DFT results

monoclinic zirconium nitride (Zr8N7) (space group C2/m, no. 12), neutral nitrogen vacancy defect (site 2 of 4), cell size N_atoms = 30
functional: DFT-PBEsol
mean density of states in a window of roughly ±0.4 eV centred on E_F: 0.349 states/eV per atom

orthorhombic zirconium telluride (ZrTe5) (space group Cmcm, no. 63), substitutional chlorine on the tellurium site (next to 4 Te and 2 Zr), substitution level 1/30
functional: HSE06+D3(BJ)
calculated electronic gap between occupied and empty levels: 0.000 eV